matlockite-type BaFI (#129) by DFT-PBE → ΔHf -3.14 eV atom⁻¹
Hg2Zn3S4Se (Imm2) by PET-OMAD-S (machine-learned potential) → ΔHf -0.54 eV atom⁻¹
NbWTe4 (Pmn21), sheet, 1 layer by MACE-MPA-0 (machine-learned potential) (remark: doubtful: it includes the strain energy of another functional's geometry) → ΔHf -0.25 eV atom⁻¹
monoclinic ordered YSc0.5In0.25Ga0.25N2 (#8) by DFT-r2SCAN (remark: doubtful: it includes the strain energy of another functional's geometry) → ΔHf -1.49 eV atom⁻¹
monoclinic HgZnCd2Mg2Te6 (#5) by PET-MAD-S 1.6 (machine-learned potential) → ΔHf -0.69 eV atom⁻¹
monoclinic ordered Hf0.75Ti0.25S2 (#10) by rev-vdW-DF2 → ΔHf -1.67 eV atom⁻¹
monoclinic BiSb3SeTe5 (#8) by PET-MAD-S 1.6+D3(BJ) (machine-learned potential) → ΔHf -0.22 eV atom⁻¹
Ir3Co8Ni3 (P3m1) by PET-OMat-S (machine-learned potential) → ΔHf 0.05 eV atom⁻¹
cubic RuCo3Si8 (#221) by DFT-r2SCAN (remark: doubtful: it includes the strain energy of another functional's geometry) → ΔHf -0.35 eV atom⁻¹
rhombohedral ZrHfCN (#160) by DFT-PBE (remark: doubtful: it includes the strain energy of another functional's geometry) → ΔHf -1.45 eV atom⁻¹
orthorhombic Ga2InP2As (#44) by revTPSS (remark: doubtful: it includes the strain energy of another functional's geometry) → ΔHf -0.26 eV atom⁻¹
rhombohedral ordered In0.5Ga0.5P0.25As0.75 (#160) by DFT (LDA) → ΔHf -0.23 eV atom⁻¹